## Rh + NH3 dissociation channel of the isolated Rh(NH3) molecule
PBE0-D3(BJ)//ωB97X-D3(BJ) results
remark: not checked against measurements; a ground state's spin is unsure; an atom's spin-orbit lowering may be too small
bond dissociation energy at 0 K: 0.76 eV

## tetragonal GeSi3 [P-4m2, No. 115], C_i defect, alloy with ordered site occupancies
hybrid DFT (HSE06) results
remark: a lower state may be missing; a charge may not be stable; this method missed its lab check
lowest stable charge: -1 e

## amorphous InGaZnO4 (a-InGaZnO4), O atom (bonded to 2 In, 1 Ga and 1 Zn; 2.80 Å from the defect) at interstitial H (charge -1; as H on metal; nearest metals In at 1.9 Å, In at 1.9 Å, Ga at 2.8 Å, Ga at 2.8 Å and Zn at 3.2 Å)
HSE06 on r2SCAN geometries results
remark: such values missed their lab check; a learned potential made the glass; usually not the lowest form at this charge; includes a lasting rearrangement of the glass
quadrupole coupling C_Q of ¹⁷O: -2.39 MHz

## H-transfer step from adsorbed MoHF5 to the Mo(110) surface, MoHF5* → MoF5* + H*
optB88-vdW//rev-vdW-DF2 results
remark: this method puts whole depositions too far uphill
reaction energy (each species adsorbed separately): -0.87 eV

## GaAs(110), with one OH on each top Ga and one H on each top As, etch step *Ga + *OH + HF(g) + HF(g) → *Ga-F + HF(g) + H2O(g) (HF turning OH into H2O, with a second HF as the proton's relay), surface unit cell of 1.35 nm²
transition-state theory on rev-vdW-DF2//r2SCAN+rVV10 results
remark: not checked against measurements; the products lie above the transition state; the surface is metastable, as it has a lower form
log10 of the rate constant of crossing the barrier in s⁻¹ (from the adsorbed state, 25 °C): 9.5
log10 of the rate constant of crossing the barrier in s⁻¹ (from the adsorbed state, 250 °C): 10.4
log10 of the rate constant of crossing the barrier in s⁻¹ (from the adsorbed state, 600 °C): 10.9

## amorphous Si3N4 with 4.3 NH2 and 4.3 NH per nm², reaction N-H* + Ru(dmpd)2 → N-Ru(dmpd)* + Hdmpd (Ru(dmpd)2 = bis(2,4-dimethylpentadienyl)ruthenium) at a full inhibitor layer of acetylacetone (enol) (bound by Hacac + NH2* → C5H7O2* + NH3; 3.4 per nm²), less one molecule per cell,, 1.16 nm² cell, gas at 10 Pa
transition-state theory on HSE06-D3(BJ)//r2SCAN+rVV10 results
remark: not checked against measurements; a higher saddle may lie on the way; its edge-sharing tetrahedra may be unusually reactive; one patch of a glass that a learned potential made; the slab has a lower form; with estimated vibrations
Arrhenius activation energy of the reaction from the adsorbed state (250 °C): 2.81 eV
log10 of the rate constant of the reaction from the adsorbed state in s⁻¹ (250 °C): -14.2
log10 of the reaction probability per collision (250 °C): -27.9

## polar orthorhombic (Pca21) ZrO2 with Gd on 18.8% of the cation sites and compensating vacancies on 4.69% of the O sites, stress-free, one quasi-random Zr26Gd6O61 cell, single domain, axis 1 the long one and 3 along the polarization as counted from fluorite
DFT-PBEsol results
remark: not checked against measurements; the polar phase is strongly distorted; a more distorted form of the stress-free polar phase is lower; linear only in small strains
piezoelectric constant e31: 0.40 C/m²
piezoelectric constant e32: -0.28 C/m²
piezoelectric constant e15: 0.19 C/m²
piezoelectric constant e24: 0.80 C/m²

## the gas-phase ion-pair formation e⁻ + SnMe(NH2)3 → SnMe(NH2)2⁺ + NH2⁻ + e⁻
ωB97M-V//ωB97X-D3(BJ) results
remark: not checked against measurements
thermochemical threshold energy at 0 K: 8.79 eV

## substitution of C3H4N2 for H2O in aqueous [Ni(H2O)6]²⁺ to form [Ni(C3H4N2)(H2O)5]²⁺, ligand, in any protonation state: pyrazole
ωB97M-V/SMD//B3LYP-D4 with 12 explicit outer waters results
remark: this method missed its lab check; the method's mean absolute error on like measurements is 1.8 log units
log10 of the binding constant at 25 °C: 5.8
standard Gibbs energy of reaction at 25 °C: -32.9 kJ/mol

## gas-phase dissociative ionization e⁻ + InMe(NH2)2 → In(NH2)2 + CH3⁺ + 2 e⁻
ωB97M-V//ωB97X-D3(BJ) results
remark: not checked against measurements
thermochemical threshold energy at 0 K: 12.52 eV

## gas-phase reaction MoF6 + SiH4 → MoHF5 + SiH3F
PBE0-D3(BJ) results
remark: not checked against measurements
reaction enthalpy at 298 K: 2.8 kJ/mol
reaction entropy at 298 K and 1 bar: 36 J/(mol K)

## the reaction COH* → OH* + C* on Rh(211)
optB88-vdW//rev-vdW-DF2 results
remark: not checked against measurements
reaction energy (each species adsorbed separately): -0.49 eV

## GaN:Er (41.7 cat%), layered hexagonal structure with the layers fixed flat, zero external stress, random alloy modelled by one Ga28Er20N48 SQS
HSE06 on r2SCAN+rVV10 geometries results
remark: not checked against measurements
energy relative to the wurtzite phase: 189.8 meV per formula unit

## polar orthorhombic (Pca21) ZrO2 with Al on 12.5% of the cation sites and compensating vacancies on 3.12% of the O sites, with the dopants filling adjacent cation planes in turn, normal to the polar phase's a axis, stress-free, Zr28Al4O62 cell
r2SCAN+rVV10 results
remark: the polar phase is strongly distorted
density: 5.705 g/cm³
effective polar phonon frequency: 254 cm-1

## Ru–Rh pair (neutral atoms, isolated), lowest of the calculated electronic states
scalar-relativistic r2SCAN results
highest occupied orbital energy (0.3 Å apart): -3.25 eV
highest occupied orbital energy (0.35 Å apart): -4.86 eV
highest occupied orbital energy (0.4 Å apart): -4.16 eV
highest occupied orbital energy (0.45 Å apart): -4.82 eV
highest occupied orbital energy (0.5 Å apart): -4.91 eV
highest occupied orbital energy (0.6 Å apart): -4.21 eV

## missing O atom with N added, near the boundary of amorphous Al2O3 on amorphous InGaZnO4, distance from interface 2 into the amorphous Al2O3: 1.4 Å
hybrid DFT (HSE06) results
remark: one site in one model; a metastable level; this method missed its lab check
transition level above valence band of amorphous InGaZnO4 (+2/+1): 1.22 eV

## O adatom on the bare α-Al2O3(1-102) surface, coverage of 0.82 nm⁻²
ωB97M-V//r2SCAN+rVV10 results
remark: not checked against measurements
adsorption energy (negative if bound): -1.69 eV
adsorption energy (against half a free O2 molecule): 0.98 eV

## zinc-blende GaSb [F-43m], interstitial P
r2SCAN+rVV10 with HSE06 band edges results
remark: a lower state may be missing
highest stable charge: 1 e
lowest stable charge: -1 e

## low-k organosilicate glass (SiCOH) with a 1:1 CH3:Si ratio (Si22C22O33H66 supercell), reaction Si-CH3 + NH3 → Si-NH2 + CH4 of one molecule with one Si-CH3 bond, attack on Si bonded to 3 O and 1 C, cleaving one 1.84 Å bond to C that carries 3 H and 1 Si, at 110°, 112° and 112° to that bond, site chosen for low product energy
PBE0-D3(BJ) on r2SCAN+rVV10 geometries results
remark: not checked against measurements; the glass is a bond-switching model
energy of the molecule beside the bond before it reacts (relative to the free gas and the empty glass): -0.28 eV

## the reaction CH3O* → HCHO* + H* on Mo/Si-terminated tetragonal MoSi2(110)
harmonic transition-state theory on RPBE//rev-vdW-DF2 results
log10 of the forward rate constant in s⁻¹ (200 °C): 0.3
log10 of the forward rate constant in s⁻¹ (300 °C): 2.2
log10 of the forward rate constant in s⁻¹ (400 °C): 3.6
log10 of the backward rate constant in s⁻¹ (300 °C, per site at unit coverages): 5.3

## In dangling-bond defect (two In–As back bonds, one In–O) in the interfacial region of HfO2 on In-terminated InAs(001), 0.3 Å into the InAs from interface 1, the upper cation-terminated (001) face of InAs against HfO2, total charge 0, reaction: In• + HF → In-F + H
r2SCAN+rVV10 results
remark: one path at one site in one model; the released atom ends up bonded, not free; not checked against measurements
energy of the initial state relative to the neutral dangling bond alone and HF in the gas: -0.37 eV
energy of the transition state relative to the neutral dangling bond alone and HF in the gas: 0.04 eV
energy of the final state relative to the neutral dangling bond alone and HF in the gas: -0.75 eV
reaction energy from separated reactants to separated products: 0.66 eV

## monoclinic gallia, W_Ga defect, Ga site in a shell of 6 O, mean radius 2.00 Å, charge states +2 and +1 with net moments of 1 μB and 2 μB respectively
DFT (r2SCAN) results
mass-weighted displacement ΔQ between the charge states (+2/+1): 1.67 amu^½ Å
largest displacement of an atom between the charge states (+2/+1): 0.12 Å

## reaction Me-amd* → CH3NC(CH3)NCH2* + H* on Al/Ni-terminated NiAl(110), Me-amd: N,N'-dimethylacetamidinate
harmonic transition-state theory on RPBE//rev-vdW-DF2 results
log10 of the forward rate constant in s⁻¹ (200 °C): -0.9
log10 of the forward rate constant in s⁻¹ (300 °C): 1.4
log10 of the forward rate constant in s⁻¹ (400 °C): 3.1
log10 of the backward rate constant in s⁻¹ (300 °C, per site at unit coverages): 5.8

## CH* on Ni(111), 0.85 nm² surface supercell
rev-vdW-DF2 results
remark: not checked against measurements
mean formation energy per adsorbate (1.2 per nm², against CH4(g) and H2(g)): 1.00 eV
mean formation energy per adsorbate (4.7 per nm², against CH4(g) and H2(g)): 0.98 eV
mean formation energy per adsorbate (7.1 per nm², against CH4(g) and H2(g)): 1.05 eV
mean formation energy per adsorbate (9.4 per nm², against CH4(g) and H2(g)): 1.12 eV
mean formation energy per adsorbate (10.6 per nm², against CH4(g) and H2(g)): 1.22 eV
mean formation energy per adsorbate (11.8 per nm², against CH4(g) and H2(g)): 1.31 eV

## He–Hf pair (neutral atoms, isolated), head-on approach along the lowest potential curve found, at the stated c.m. energy
scalar-relativistic Hartree-Fock results
remark: not checked against measurements; lacks spin-orbit coupling, which matters here
distance of closest approach (at 1 eV): 1.892 Å
distance of closest approach (at 3 eV): 1.504 Å
distance of closest approach (at 10 eV): 1.204 Å
distance of closest approach (at 30 eV): 0.938 Å
distance of closest approach (at 100 eV): 0.665 Å

## a-In–Ga–Zn–O with cation ratio In:Ga:Zn = 2:3:1, O atom (bonded to 1 In and 2 Ga; 2.85 Å from the defect) at interstitial H (charge -1; as H on metal; nearest metals Ga at 1.8 Å, In at 2.0 Å, Ga at 2.8 Å, Ga at 3.0 Å and Ga at 3.2 Å)
DFT (r2SCAN) results
remark: not checked against measurements; a learned potential made the glass; usually not the lowest form at this charge; without the cell's charged background, about 0.2 eV higher per unit of positive charge; with the core hole its sign may differ
initial-state O 1s binding-energy shift (relative to its element's mean in the defect-free film): -0.45 eV
initial-state O 1s binding-energy shift (relative to the same atom without the defect): 0.03 eV

## the reactant complex of the gas-phase addition WO2Cl2 + BH3 → WH(O)(BH2O)Cl2, singlet
ωB97X-D3(BJ) results
B-H distance (bond that the reaction breaks): 1.21 Å
B-H Mayer bond order (bond that the reaction breaks): 0.96
W-H distance (bond that the reaction forms): 3.31 Å
W-H Mayer bond order (bond that the reaction forms): 0.00
B-O distance (bond that the reaction forms): 1.69 Å
B-O Mayer bond order (bond that the reaction forms): 0.45

## bare Ru(0001), reaction RuO4 → RuO3* + O* at a full inhibitor layer of trimethylamine (bound by NMe3 → C3H8N* + ½ H2; 3.2 per nm²), 1.57 nm² cell
rev-vdW-DF2//r2SCAN+rVV10 results
remark: not checked against measurements
reaction energy (from the separated reactants to the adsorbed products): -4.14 eV

## Si–O bond-breaking reaction of the OH⁻ anion with the silylated oxide or low-κ film model cluster Si(CH3)3-OSi(OH)3 in water, associative pathway, 3 additional explicit waters, etchant concentration 1 mol/L
ωB97M-V/SMD//B3LYP-D4 results
remark: this method missed its lab check; the change with temperature is unreliable
Gibbs energy barrier at 80 °C (largest rise from the reactants or any minimum reached first): 80.5 kJ/mol
log10 of the Eyring rate per bond in s⁻¹ (80 °C, 1 mol/L of etchant): 1.0

## reaction Ir(Me-amd)* + H* → Ir* + HMe-amd* on Ir(111), HMe-amd: N,N'-dimethylacetamidine, Me-amd: N,N'-dimethylacetamidinate
r2SCAN+rVV10//rev-vdW-DF2 results
remark: the same calculation in rev-vdW-DF2 missed its lab check; the saddle is only one stage's, and another may be higher; DFT didn't follow the whole path
activation barrier from the separately adsorbed reactants: 1.28 eV

## elemental silicon, vanadium interstitial defect, charge 0, spin 5/2, about Td symmetry, nucleus: Si with 4 Si at 2.35 to 2.36 Å, 8.18 Å from the atom with the most spin, mean of 12 alike
PBEsol on HSE06 geometries results
remark: the ground state is unsure; the isotropic part lacks core polarization
isotropic ²⁹Si hyperfine coupling a: -1.72 MHz
axial ²⁹Si hyperfine coupling b (A∥ = a + 2b): -0.13 MHz

## HfN (amorphous), rapidly cooled from the liquid state
DFT-PBEsol results
remark: a learned potential made the glass
density: 12.1 g/cm³
volume change from the Fm-3m crystal with as many atoms (uncertain by 0.5 points or more): 16.7 %